DFT results

the gas-phase protolysis Ta(CH3)3Cl2 + N2H4 → Ta(NH2NH)(CH3)2Cl2 + CH4; PBE0-D3(BJ)//ωB97X-D3(BJ) (remark: the same calculation in ωB97M-V missed its lab check on transition metals' reaction enthalpies); ΔrH(298 K) -154.6 kJ mol⁻¹
reaction of Ni(dmap)2 with CH₃ in the gas phase to form Ni(CH₃N(CH₃)CH₂CH(CH₂)O)(dmap) + CH₄, dmap: 1-dimethylamino-2-propoxide; PBE0-D3(BJ)//ωB97X-D3(BJ) (remark: the same calculation in ωB97M-V missed its lab check on transition metals' reaction enthalpies); ΔrH(298 K) -13.0 kJ mol⁻¹